{"formula": "Y₄In₂Se₇", "sg": "C2/m", "xc": "r2SCAN+rVV10", "heat of formation [eV per atom]": -1.77}
{"formula": "ScNiAl", "sg": "Imma", "case": "(211) face, no spin", "xc": "r2SCAN meta-GGA", "surface energy γ [J m-2]": 1.65}
{"formula": "Hf₄InGaN₂", "sg": "Pmmn", "case": "(111) face", "xc": "r2SCAN meta-GGA", "vacuum work function [eV]": 3.91}
{"formula": "Ni2SnRe2TeO14", "sg": "P3", "case": "(0001) surface", "xc": "HSE06, as a correction to r2SCAN+U+rVV10", "IP (HSE06) [eV]": 9.96, "hybrid-functional (HSE06) electron affinity at the most stable facet [eV]": 5.59}
{"formula": "ReGaSi", "sg": "P4/nmm", "xc": "r2SCAN meta-GGA", "density ρ [g cm⁻³]": 11.56, "decomposition energy ΔEd (compound minus competing phases) [meV atom⁻¹]": -43, "cohesive energy per atom [eV per atom]": 5.34}
{"formula": "Tl₄ScIn₃S₈", "sg": "Cc", "xc": "r2SCAN meta-GGA", "shear modulus [GPa]": 9, "elastic modulus (E) [GPa]": 24}
{"formula": "LuMg2SbO6", "sg": "R-3", "xc": "r2SCAN meta-GGA", "shear modulus [GPa]": 90, "elastic modulus (E) [GPa]": 225}
{"formula": "Cu₂ZnGeO₄", "sg": "I-42d", "case": "elements: metals", "xc": "HSE06 hybrid DFT", "lowest antisite pair formation energy [eV]": 1.81}
{"formula": "KCuThSeS₂", "sg": "Cmcm", "case": "(010) face", "xc": "r2SCAN meta-GGA", "surface energy γ [J m-2]": 0.27}
{"formula": "ZnSiN2", "sg": "P-4m2", "xc": "r2SCAN meta-GGA", "cell volume per atom [Å3/atom]": 10.2}
{"formula": "Ni2Rh2As5", "sg": "P-6m2", "xc": "r2SCAN meta-GGA", "compression modulus [GPa]": 139}
{"formula": "SrCaYBiO₆", "sg": "P-1", "xc": "HSE06 hybrid DFT", "theoretical energy band gap [eV]": 3.82}
{"formula": "LuHfTaN₄", "sg": "P2₁/c", "xc": "r2SCAN meta-GGA", "cell volume per atom [Å3/atom]": 11.8}
{"formula": "KNaAl2Te2S2", "sg": "C2/c", "xc": "r2SCAN+rVV10", "total magnetic moment per atom [Bohr magnetons per atom]": 0.00}
{"formula": "W₉S₁₆", "sg": "Cmcm", "xc": "r2SCAN+rVV10", "heat of formation [eV per atom]": -0.75}
{"formula": "Hf₂Zr₄SiBr₁₂", "sg": "P-1", "case": "(10-3) face", "xc": "r2SCAN+rVV10", "remark": "perhaps lowered by a distortion", "surface energy γ [J m-2]": 0.27}
{"formula": "MnTaN₂", "sg": "Cmcm", "xc": "r2SCAN+rVV10", "heat of formation [eV per atom]": -0.98}
{"formula": "Zr₆Pd₁₆Si₇", "sg": "R3m", "case": "(10-14) face", "xc": "r2SCAN meta-GGA", "surface energy γ [J m-2]": 1.52}
{"formula": "Rb₃Bi₂V₃O₁₂", "sg": "C2/c", "xc": "r2SCAN meta-GGA", "stabilization energy due to electron self-trapping [eV]": 0.78, "electron polaron level depth (E_CBM − ε_pol) [eV]": 1.81, "self-trapping energy EST of an electron polaron on a metal or metalloid atom [eV]": 0.78}
{"formula": "Cu₂SeS", "sg": "I-42d", "case": "(001) face", "xc": "r2SCAN meta-GGA", "surface energy γ [J m-2]": 0.51}
{"formula": "Ta₂WCo₂Au₂", "sg": "I4/mmm", "xc": "r2SCAN meta-GGA", "total magnetic moment per atom [Bohr magnetons per atom]": 0.00}
{"formula": "Tl₄Cu₅Sc₉S₁₈", "sg": "P31m", "xc": "r2SCAN+rVV10", "cell volume per atom [Å3/atom]": 21.5}
{"formula": "CsTi₆W₆N₁₅", "sg": "P-31m", "xc": "r2SCAN meta-GGA", "compression modulus [GPa]": 135}
{"formula": "Li₇Sr₈Mg₂MnGa₈Al₁₄N₃₁", "sg": "P1", "case": "neutral vacant gallium site", "xc": "r2SCAN meta-GGA", "change in net magnetic moment per vacancy [Bohr magnetons]": -1}